Calculated properties

| compound | system | functional | remark | result |
|---|---|---|---|---|
| Ta_6 cluster on α-cristobalite SiO₂(101) (2.4 OSiMe3/nm², 2.4 OH/nm²) | most stable cluster geometry obtained, surface reaction not included | DFT-PBEsol | the same calculation in r2SCAN+rVV10 missed its lab check; may include a change of the surface itself; an atom lies within the surface; rests on an intact structure that is metastable against reacting with the surface | energy per atom relative to the bulk metal 3.11 eV; binding energy per atom against free atoms (positive if bound) 5.83 eV |
| a 4-atom Co cluster on TiN(111), with a full layer of O in the places of the next N, and H on one O in three | lowest form found, unreacted with the surface | r²SCAN+rVV10 | this method missed its lab check; rests on an intact structure that is metastable against reacting with the surface; an idealized termination; the reference is hcp Co, though this method puts fcc lower | energy per atom relative to the bulk metal 2.26 eV |